r²SCAN+rVV10 gives the band of the bend of OH bonded to La (one mode per cell) at the reacting site before the step La-O-H* + HfCl4 → La-O-HfCl3* + HCl (earlier: LaCp3 binds at O-H and loses Cp as CpH, then H2O replaces the grafted group's Cp with OH, releasing CpH (twice)) on α-cristobalite SiO₂(101) surface with 4.9 single silanol groups per nm² (in-plane cell area of 1.6 nm²) (remark: such values missed their lab check in r2SCAN+rVV10; other bonds also changed, which the equation doesn't show; less sure, as it couples to atoms that were held) a harmonic frequency ω of 334 cm^-1 and an ω_harm (D in place of H) of 264 cm^-1.
rev-vdW-DF2 gives the band of the torsion of OH bonded to Ga (one mode per cell) at the reacting site before the step O-H* + Si2Cl6 → O-Si(SiCl3)Cl2* + HCl (SiCl3 = trichlorosilyl) on amorphous InGaZnO4 with 6.9 OH per nm² (1.2 nm² cell) (remark: such values missed their lab check in r2SCAN+rVV10; one small patch, and a learned potential made the glass) a harmonic frequency ω of 299 cm^-1.